Computed values

When trigonal Ga3 In1 N6 Sc2 [P-3m1, trigonal] is calculated with PET-OMAD-S+D3(BJ) (machine-learned potential), the modulus of rigidity (Hill average) is 112.6 GPa, the E_Hill is 287.7 GPa, the single-crystal elastic constant C11 is 414.6 GPa, the single-crystal elastic constant C12 is 145.3 GPa, the single-crystal elastic constant C13 is 102.4 GPa and the single-crystal elastic constant C33 is 412.4 GPa.
We ran GGA-PBEsol on tetragonal Cu1 P2 Te2 Tl3 [P-4m2, tetragonal] and found that its modulus of rigidity (Hill average) is 19.59 GPa, its E_Hill is 51.94 GPa, its single-crystal elastic constant C11 is 77.15 GPa, its single-crystal elastic constant C12 is 30.78 GPa, its single-crystal elastic constant C13 is 41.03 GPa and its single-crystal elastic constant C33 is 66.41 GPa.
When tetragonal Ca2 O8 Se1 W1 [I-4, tetragonal] is calculated with GGA-PBEsol, the modulus of rigidity (Hill average) is 37.21 GPa, the E_Hill is 97.61 GPa, the frequency of the highest optical mode at Γ in the computed cell is 907.1 1/cm, the ΔE_mix vs. I41/a CaWO4 and I41/a CaSeO4 is -3.297 meV/atom, the ν_VRH is 0.312 and the polycrystalline longitudinal sound velocity is 5.127 km/s.
We ran B3LYP on MgZnSn2O6 [Imm2] and found that its modulus of rigidity (Hill average) is 28.36 GPa, its E_Hill is 76.35 GPa, its frequency of the highest optical mode at Γ in the computed cell is 747.4 1/cm, its ΔE_mix vs. Amm2 ZnSnO3 and Amm2 MgSnO3 is 0.277 meV/atom, its ν_VRH is 0.346 and its polycrystalline longitudinal sound velocity is 5.416 km/s.
We ran PET-OMat-S (machine-learned potential) on LaAu3Ge [Cm] and found that its modulus of rigidity (Hill average) is 16.51 GPa, its E_Hill is 46.55 GPa, its ν_VRH is 0.410, its polycrystalline longitudinal sound velocity is 2.984 km/s, its shear sound speed (polycrystalline) is 1.166 km/s and its Θ_D (elastic) is 140.5 K.
When monoclinic Ga2 In1 N1 Sb2 [Cm, monoclinic] is calculated with PET-OMat-S (machine-learned potential), the modulus of rigidity (Hill average) is 26.52 GPa, the E_Hill is 68.49 GPa, the ν_VRH is 0.291, the polycrystalline longitudinal sound velocity is 3.916 km/s, the shear sound speed (polycrystalline) is 2.125 km/s and the Θ_D (elastic) is 244.3 K.
When monoclinic ordered Ga0.5Al0.5Sb [C2/m, monoclinic] is calculated with GGA-PBEsol, the modulus of rigidity (Hill average) is 27.84 GPa, the E_Hill is 70.53 GPa, the ν_VRH is 0.267, the empirical Vickers hardness estimate is 4.204 GPa, the polycrystalline longitudinal sound velocity is 4.255 km/s and the shear sound speed (polycrystalline) is 2.400 km/s. As measured, Ga0.5Al0.5Sb (alloy, F-43m) has a Knoop hardness of 335 kgf/mm² (polycrystal).
We ran MACE-MPA-0 (machine-learned potential) on cubic In5 Mg1 O8 [F-43m, cubic] and found that its modulus of rigidity (Hill average) is 46.48 GPa, its E_Hill is 121.7 GPa, its single-crystal elastic constant C11 is 158.6 GPa, its single-crystal elastic constant C12 is 80.53 GPa, its single-crystal elastic constant C44 is 52.22 GPa and its frequency of the highest optical mode at Γ in the computed cell is 499.9 1/cm.
We ran GGA-PBEsol on tetragonal In6 N8 Si1 Zn1 [P-42m, tetragonal] and found that its modulus of rigidity (Hill average) is 61.02 GPa, its E_Hill is 160.9 GPa, its single-crystal elastic constant C11 is 197.1 GPa, its single-crystal elastic constant C12 is 123.6 GPa, its single-crystal elastic constant C13 is 123.7 GPa and its single-crystal elastic constant C33 is 194.6 GPa.
We ran GGA-PBEsol on tetragonal copper(I) tetrabromoaluminate [I-4, tetragonal] and found that its modulus of rigidity (Hill average) is 7.10 GPa, its E_Hill is 16.92 GPa, its single-crystal elastic constant C11 is 14.92 GPa, its single-crystal elastic constant C12 is 1.57 GPa and its single-crystal elastic constant C13 is 9.10 GPa.
We ran EAM (force field) on orthorhombic Al1 Mo2 [Fmmm, orthorhombic] (remark: doubtful: it relaxed to a cell whose proportions differ from the given one's by over 8%) and found that its modulus of rigidity (Hill average) is 52.83 GPa, its E_Hill is 138.8 GPa, its ν_VRH is 0.313, its polycrystalline longitudinal sound velocity is 5.130 km/s, its shear sound speed (polycrystalline) is 2.675 km/s and its Θ_D (elastic) is 350.7 K.
We ran PET-OMat-S (machine-learned potential) on cubic Au1 Zn3 [Pm-3m, cubic] and found that its modulus of rigidity (Hill average) is 12.88 GPa, its E_Hill is 36.88 GPa, its single-crystal elastic constant C11 is 106.4 GPa, its single-crystal elastic constant C12 is 82.31 GPa, its single-crystal elastic constant C44 is 13.45 GPa and its ν_VRH is 0.432.
When monoclinic Ba1 S3 Si1 [C2/m, monoclinic] is calculated with GGA-PBEsol, the modulus of rigidity (Hill average) is 15.02 GPa, the E_Hill is 39.38 GPa, the ν_VRH is 0.311, the polycrystalline longitudinal sound velocity is 3.908 km/s and the shear sound speed (polycrystalline) is 2.048 km/s.
We ran SevenNet-0 (machine-learned potential) on triclinic In4 Pd3 Pt5 [P-1, triclinic] and found that its modulus of rigidity (Hill average) is 30.19 GPa, its E_Hill is 85.08 GPa, its frequency of the highest optical mode at Γ in the computed cell is 164.1 1/cm, its ΔE_mix vs. C2/m Pd2In and C2/m Pt2In is -18.91 meV/atom, its ν_VRH is 0.409 and its polycrystalline longitudinal sound velocity is 3.727 km/s.
We ran PET-OMat-S (machine-learned potential) on tetragonal Ta7 Zr1 [P4/mmm, tetragonal] and found that its modulus of rigidity (Hill average) is 27.71 GPa, its E_Hill is 78.65 GPa, its single-crystal elastic constant C11 is 203.9 GPa, its single-crystal elastic constant C12 is 142.0 GPa, its single-crystal elastic constant C13 is 144.4 GPa and its single-crystal elastic constant C33 is 187.1 GPa.
We ran SevenNet-0 (machine-learned potential) on rhombohedral ordered CGe0.5Si3.5 [R3m, rhombohedral] and found that its modulus of rigidity (Hill average) is 39.04 GPa, its E_Hill is 103.0 GPa, its single-crystal elastic constant C11 is 131.2 GPa, its single-crystal elastic constant C12 is 57.01 GPa, its single-crystal elastic constant C13 is 76.46 GPa and its single-crystal elastic constant C33 is 197.2 GPa.